DFT results

OH/H-terminated Si(100)-(2×1) (one of each per dimer, all OH on the same side of the dimer row), band of the Si-O stretch of OH bonded to Si (one mode per cell) at the reacting site before the step O-H* + SiMe3(NMe2) → O-SiMe3* + HNMe2, lateral cell size 1.2 nm² by rev-vdW-DF2 => band position (harmonic approximation) 776 cm^-1
vacancy-compensated antipolar Pbca-ZrO2 (6.25 cation% Al, 6.25 cation% Gd, 3.12% of O sites vacant), unstressed, disorder represented by a single Zr28Al2Gd2O62 quasirandom cell by r²SCAN+rVV10 (remark: not checked against measurements; 4f levels left out) => theoretical E_g (counting any defect levels) 4.22 eV
the reaction CH2N* → CH2* + N* on Ni/Si-terminated NiSi(111) by harmonic transition-state theory on r²SCAN+rVV10//rev-vdW-DF2 (remark: the same calculation in rev-vdW-DF2 missed its lab check on barriers) => log10(k_1/s⁻¹), forward step, T = 200 °C -2.9, log10(k_1/s⁻¹), forward step, T = 300 °C 0.0, log10(k_1/s⁻¹), forward step, T = 400 °C 2.1, 300 °C reverse rate constant per site at unit coverages, log10(k/s⁻¹) -2.1
an isolated pair of neutral Rb and Hg atoms, lowest electronic state found, relative to the separate atoms by scalar-relativistic ωB97M-V (remark: not checked against measurements) => energy relative to the separated atoms at R = 0.8 Å 670.2 eV, energy relative to the separated atoms at R = 0.9 Å 413.6 eV, energy relative to the separated atoms at R = 1 Å 260.2 eV, energy relative to the separated atoms at R = 1.1 Å 167.8 eV, energy relative to the separated atoms at R = 1.2 Å 110.8 eV, energy relative to the separated atoms at R = 1.3 Å 74.64 eV
the gas-phase reaction TiEt4 + H2S → TiEt3(SH) + C2H6 by ωB97M-V//PBE0-D3(BJ) (remark: not checked against measurements) => ΔH_rxn at 298 K -138.8 kJ mol⁻¹, ΔG_rxn at 298 K and 1 bar -137 kJ mol⁻¹, ΔG_rxn at 500 K and 1 bar -136 kJ mol⁻¹, ΔG_rxn at 700 K and 1 bar -134 kJ mol⁻¹
HfZrO4 (Pc), La on Hf's site next to interstitial H, polar orthorhombic phase, Hf and Zr in alternate (001) planes, charge 0, C1 symmetry, local vibrational mode: the highest of 2, mainly a stretch of O-H by r²SCAN => harmonic wavenumber ν̃ 3577 cm^-1, harmonic LVM frequency ω after D-for-H substitution at the defect 2600 cm^-1, ¹⁸O-labelled mode wavenumber in the harmonic approximation (label replacing one ¹⁶O at 0.97 Å from the H of the defect) 3566 cm^-1
perovskite SrHfO3, (001) film at 0% biaxial strain, space group Pnma, pseudocubic axes a ≤ b by r²SCAN+rVV10 (remark: this method missed its lab check; r2SCAN+rVV10 missed a lab check of how strain shifts anatase's soft mode) => frequency of the a-polarised soft phonon 135 cm^-1, ω_soft (E ∥ b) 131 cm^-1, soft-mode frequency along the c axis 135 cm^-1, relative contribution of the soft mode to the lattice dielectric constant along a 0.12, proportion of the ionic dielectric response along b arising from the soft phonon 0.24, fractional soft-mode contribution to ε_ion along c 0.12
gaseous InH3(NCMe), name: (acetonitrile)trihydridoindium by ωB97M-V without VV10//ωB97X-D3(BJ) (remark: not checked against measurements) => static isotropic electronic polarizability α_iso 10.9 Å^3
gaseous Mn(CO)5⁺, singlet, cation of: pentacarbonylmanganese by ωB97X-D3(BJ) => zero point energy (ZPE) 1.161 eV
SiMe3(NMe2) adsorbed on bare AlN(10-10), adsorbed without dissociation, 1.08/nm² by rev-vdW-DF2//r²SCAN+rVV10 (remark: not checked against measurements; at best metastable, as a reacted form is lower in r2SCAN+rVV10) => adsorption energy (negative if bound) -1.73 eV
a-In–Ga–Zn–O with cation ratio In:Ga:Zn = 1:1:2, In atom (neighbours O at 2.08, 2.11, 2.13, 2.17, 2.21 and 2.27 Å; nearest metal Ga at 2.89 Å), non-defective cell, melt-quench realization 1 by HSE06 ΔSCF on r²SCAN geometries (remark: not checked against measurements; a learned potential made the glass) => indium 3d core-level binding energy minus its mean value in the film without defects -0.62 eV
an adlayer of C2H5 on Al/Ir-terminated IrAl(110), 1.02 nm² cell by rev-vdW-DF2 (remark: not checked against measurements; a forced packing, past saturation) => adlayer formation energy per adsorbate at 9.8/nm², with gaseous CH4 and H2 as reference states 2.03 eV